Simulation summary

PBEsol on HSE06 geometries gives C on B's site next to Mg on B's site in BN (F-43m) (charge -1, spin 1/2, about C1 symmetry, nucleus: B with 4 N at 1.56 to 1.57 Å, 2.35 Å from the atom with the most spin) (remark: this charge is never the stable one) an isotropic hyperfine parameter a for ¹¹B of 15.1 MHz, a ¹¹B anisotropic hyperfine constant b (A∥ = a + 2b) of 0.87 MHz, a nuclear quadrupole coupling constant of ¹¹B of -0.19 MHz and a Voronoi atomic spin population ρ of 0.018 electrons.
HSE06 predicts that B on Si's site next to S on O's site in α-quartz SiO2 (P3221) (charge +2, spin 1/2, about C1 symmetry, nucleus: B with 3 O at 1.32 to 1.52 Å, part of the defect, 3.53 Å from the atom with the most spin) (remark: in a test radical the isotropic part was over 25% off the all-electron value) has an isotropic hyperfine parameter a for ¹¹B of -0.62 MHz and a ¹¹B anisotropic hyperfine constant b (A∥ = a + 2b) of 0.60 MHz.
DD-PBE0 on HSE06 geometries predicts that boron on the gallium site complexed with indium on the gallium site in wurtzite gallium nitride (P6_3mc) (charge +1, spin 1/2, about C1 symmetry, nucleus: B with 3 N at 1.51 to 1.54 Å, part of the defect, 2.78 Å from the atom with the most spin) has an isotropic hyperfine parameter a for ¹¹B of 0.12 MHz, a ¹¹B anisotropic hyperfine constant b (A∥ = a + 2b) of 0.61 MHz, a nuclear quadrupole coupling constant of ¹¹B of 3.66 MHz and a Voronoi atomic spin population ρ of 0.000 electrons.
DD-PBE0 on HSE06 geometries gives boron on the carbon site complexed with germanium on the silicon site in 4H-silicon carbide (4H polytype, charge +1, spin 1, on the hexagonal site of Si and the quasi-cubic site of C, about C1 symmetry, nucleus: B with 3 Si at 1.93 to 2.00 Å and 1 Ge at 2.04 Å, part of the defect and with the most spin) (remark: the ground state is unsure) an isotropic hyperfine parameter a for ¹¹B of 7.53 MHz, a ¹¹B anisotropic hyperfine constant b (A∥ = a + 2b) of -9.11 MHz, a nuclear quadrupole coupling constant of ¹¹B of -1.84 MHz and a Voronoi atomic spin population ρ of 0.501 electrons.
PBEsol on HSE06 geometries predicts that boron on the silicon site complexed with magnesium on the silicon site in β-silicon nitride (P6_3/m) (charge 0, spin 1/2, about C1 symmetry, nucleus: B with 3 N at 1.48 to 1.50 Å, part of the defect, 2.75 Å from the atom with the most spin) has an isotropic hyperfine parameter a for ¹¹B of 0.06 MHz, a ¹¹B anisotropic hyperfine constant b (A∥ = a + 2b) of 0.72 MHz, a nuclear quadrupole coupling constant of ¹¹B of 3.09 MHz and a Voronoi atomic spin population ρ of 0.001 electrons.
PBEsol on HSE06 geometries gives boron on the silicon site complexed with hydrogen in an interstitial position in hafnium silicate (I4_1/amd) (charge -1, spin 1/2, about C1 symmetry, nucleus: B with 3 O at 1.44 to 1.48 Å, part of the defect and with the most spin) (remark: this charge is never the stable one) an isotropic hyperfine parameter a for ¹¹B of 199 MHz, a ¹¹B anisotropic hyperfine constant b (A∥ = a + 2b) of 26.0 MHz, a nuclear quadrupole coupling constant of ¹¹B of -0.53 MHz and a Voronoi atomic spin population ρ of 0.388 electrons.